TiCpCl3 adsorbed on Si-terminated C54-TiSi2(111) precovered with 8.8 Si per nm² (periodic surface cell of 1.82 square nanometres) was studied in rev-vdW-DF2 (remark: the search may have missed a lower arrangement of the layer), where its longest Ti-C bond length within the adsorbate equals 2.37 Å, its C-C bond length within the adsorbate equals 1.42 Å and its longest Ti-Cl bond length within the adsorbate equals 2.25 Å.